We ran TASK on a film with its surfaces parallel to the (100) planes of BaRuZnP (thickness: approx. 8 Å, indexing: ordered cell) and found that its WF is 2.19 eV. When a (110)-oriented surface of tetragonal Co<sub>5</sub>Si (space group #123) (3.6 Å thick film) is calculated with r²SCAN, the WF is 4.50 eV. We ran HSE12s on the (010) surface of TaW2Mo4 (space group Cm) (6.3 Å film) and found that its WF is 3.99 eV. We ran BEEF-vdW on a (001)-oriented surface of orthorhombic TaNb<sub>2</sub>Ge<sub>6</sub> (space group #21) (6.7 Å thick film) and found that its WF is 4.44 eV. When the (311) surface of L12 MnPt3 (space group Pm-3m) (3.5 Å film) is calculated with HSE, the WF is 4.81 eV. We ran GGA-PBEsol on a Cl-for-S substitution in a sheet of HfZr<sub>2</sub>S<sub>3</sub>Se<sub>3</sub> (1 out of 12) (remark: doubtful) and found that its WF is 5.04 eV. When the (10-10) surface of Mg3Y3AuCu2 (space group P-62m) (19.2 Å film) is calculated with GGA-PBEsol, the WF is 3.16 eV. When a (101)-oriented surface of tetragonal SrGa<sub>6</sub> (space group #125) (7.2 Å thick film) is calculated with HISS (remark: doubtful: the cells may differ in a second way, such as a distortion that only some of them made, so their differences needn't come from the stated change), the WF is 3.86 eV. When the (101) surface of YAg8 (space group I4/mmm) (7.6 Å film) is calculated with SCAN+rVV10, the WF is 4.12 eV. When a (11-20)-oriented surface of rhombohedral La<sub>4</sub>N<sub>2</sub>O (space group #166) (5.4 Å thick film) is calculated with r²SCAN, the WF is 2.45 eV. We ran GGA-PBEsol on the (010) surface of FeCo2B (space group Pnma) (9.8 Å film) and found that its WF is 4.33 eV. When a (100)-oriented surface of tetragonal Hf<sub>4</sub>TiC<sub>5</sub> (space group #87) (7.2 Å thick film) is calculated with r²SCAN, the WF is 3.63 eV. We ran vdW-DF on a (010)-oriented surface of orthorhombic Pd<sub>3</sub>Ag<sub>2</sub>Sn (space group #65) (12.3 Å thick film) and found that its WF is 4.30 eV. We ran HSE on a (100)-oriented surface of tetragonal BaPt<sub>2</sub>Zn<sub>4</sub> (space group #136) (11.8 Å thick film) and found that its WF is 3.72 eV. When a (001)-oriented surface of orthorhombic Ir<sub>6</sub>CoGa<sub>5</sub> (space group #71) (12.7 Å thick film) is calculated with HSE (remark: doubtful), the WF is 5.03 eV. We ran GGA-PBEsol on a (10-10)-oriented surface of hexagonal Mn<sub>5</sub>Ir (space group #189) (15.1 Å thick film) and found that its WF is 4.42 eV. When a film with its surfaces parallel to the (0001) planes of Y<sub>4</sub>Ru<sub>2</sub>Ag (thickness: approx. 8 Å, indexing: ordered cell) is calculated with DFT-LDA, the WF is 2.83 eV. We ran r²SCAN+rVV10 on the (111) surface of CrRh3 (space group Pm-3m) (8.6 Å film) and found that its WF is 4.84 eV. When a (010)-oriented surface of orthorhombic Sc<sub>3</sub>As<sub>2</sub>S (space group #71) (10.7 Å thick film) is calculated with DFT-LDA, the WF is 3.86 eV. We ran r²SCAN+SOC on a (110)-oriented surface of tetragonal Fe<sub>2</sub>AlSi (space group #123) (3.9 Å thick film) and found that its WF is 4.46 eV. We ran r²SCAN on a film with its surfaces parallel to the (110) planes of HfPd<sub>2</sub>Sn (slab thickness of about 9 Å) and found that its WF is 4.25 eV. When a (10-10)-oriented surface of trigonal Sc<sub>2</sub>MnRh<sub>3</sub> (space group #164) (11.5 Å thick film) is calculated with r²SCAN, the WF is 3.57 eV. When a (001)-oriented surface of orthorhombic V<sub>3</sub>B<sub>3</sub>C (space group #63) (5.9 Å thick film) is calculated with GGA-PBEsol, the WF is 4.67 eV. We ran TASK on a nanosheet of monoclinic TaSnSe<sub>4</sub> (space group #12) (1-layer slab) (remark: doubtful) and found that its WF is 5.12 eV. When a sheet of Hf2TiTe6 is calculated with HSE (remark: doubtful), the WF is 4.84 eV. We ran GGA-PBEsol on a (11-20)-oriented surface of rhombohedral VZrCN (space group #166) (7.7 Å thick film) and found that its WF is 3.24 eV. When a (10-10)-oriented surface of hexagonal Y<sub>3</sub>Ag<sub>3</sub>Si<sub>2</sub>Ge (space group #189) (6.0 Å thick film) is calculated with r²SCAN, the WF is 3.02 eV. When a film with its surfaces parallel to the (10-10) planes of Hf<sub>2</sub>AlB<sub>6</sub> (~9 Å slab cut parallel to the {11-20} planes of the hexagonal parent structure) is calculated with WC+SOC, the WF is 4.31 eV. We ran GGA-PBEsol on a nanosheet of SnSb<sub>3</sub>Te<sub>6</sub> and found that its WF is 4.80 eV. We ran TM on a (110)-oriented surface of tetragonal Sc<sub>3</sub>Pd<sub>2</sub>Cu (space group #123) (4.6 Å thick film) and found that its WF is 3.47 eV. When a (101)-oriented surface of tetragonal HfCuGe<sub>2</sub> (space group #129) (10.4 Å thick film) is calculated with rev-vdW-DF2, the WF is 4.94 eV. We ran r²SCAN on the (010) surface of BaPdIn (space group C2/m) (4.7 Å film) and found that its WF is 3.03 eV.